DFT results

We ran LAK on Cs2 F6 Th1 [P-62m] and found that its conduction-band effective mass is 1.22 m0.
When B1 N1 [Fmm2] is calculated with LDA, the lowest q = 0 optical phonon frequency ν_opt (minus sign if imaginary) is 761.5 cm-1.
We ran PBE on Hf1 Pt1 Si2 [Pmn21] (+1.5% biaxial strain in the (100) plane) and found that its a-axis lattice constant is 4.038 Å, its cell length b is 5.856 Å, its c is 5.372 Å, its volumetric mass density is 11.23 g/cm3, its mean NN distance is 2.588 Å and its min. Si–1NN distance is 2.531 Å.
We ran SCAN on InGa2N3 [P3m1] and found that its calculated minimum direct band gap is 0.718 eV.
Experimentally, unstrained ZnCO3 (calcite type (smithsonite), R-3c) has a = 4.653, c = 15.025 Å (299 K, X-ray diffraction). Experimentally, unstrained ZnCO3 (smithsonite, R-3c) has a density of 4.434 g/cm³ (from X-ray cell). When smithsonite (ZnCO3) (+1.6% biaxial strain in the (0001) plane) is calculated with r2SCAN, the a-axis lattice constant is 4.725 Å, the c is 14.73 Å, the volumetric mass density is 4.388 g/cm3, the mean NN distance is 1.456 Å, the min. C–1NN distance is 1.288 Å and the longest C–neighbour distance in the first coordination sphere is 1.288 Å.
When PdNi9Al2 [P4/mmm] is calculated with PBE, the mean density of states in a window of roughly ±0.4 eV centred on EF is 1.128 states/eV per atom, the spin polarization around the Fermi energy is -32.42 % and the max. atomic spin moment ms is 0.502 μ_B.
When Co3 Ge1 Nb3 Si2 [P-6] is calculated with LDA, the volume is 13.0 Å^3/atom.
We ran MACE-MPA-0 (machine-learned potential) on Ag3 Au3 Sn2 [Amm2] (remark: without LO-TO splitting) and found that its highest Γ-point phonon frequency is 125 cm-1.